{"compound": "reaction TaCp(CO)* → Ta(CO)* + (Cp)* on Al-terminated Al3Ta(110)", "method": "harmonic transition-state theory on optB88-vdW//rev-vdW-DF2", "remark": "the same calculation in rev-vdW-DF2 missed its lab check on barriers; only an estimate, as no saddle converged", "log₁₀ of the forward rate constant kf (s⁻¹) at 200 °C": -13.2, "log₁₀ of the forward rate constant kf (s⁻¹) at 300 °C": -8.6, "log₁₀ of the forward rate constant kf (s⁻¹) at 400 °C": -5.3, "log10 of the backward rate constant in site⁻¹ s⁻¹ at 300 °C and unit coverages": 7.1}
{"compound": "clean NiAl(110) surface", "system": "surface Al atom (bonded to 6 Ni and 4 Al, and to Mo of the adsorbate; 0.1 Å above the adsorbate-free surface's top heavy atom; one of 2 alike) beside reacted Mo(CO)6 (split into C5MoO5 (on Al and Ni) and CO (on Ni)), surface concentration Γ = 1.08 nm⁻²", "method": "RPBE ΔSCF on r2SCAN+rVV10 geometries", "remark": "its lab check passed, but had no case like this; other products may be lower", "ΔEB(Al 2p3/2) relative to the substrate line [eV]": 0.07}